DFT results

Crystal; Symmetry; Case; Theory; Remark; Heat of formation [eV/atom]
TiRh6Au2; Immm; -; PBEsol; -; -0.2
CaTaIr; P4/nmm; -; HSE06; doubtful: it includes the strain energy of another functional's geometry; -0.5
Y2PdGa; Fm-3m; -; optB88-vdW; doubtful: it includes the strain energy of another functional's geometry; -0.8
PoSbBr; P3m1; free-standing 2D crystal, number of layers: 1; rVV10; -; -0.3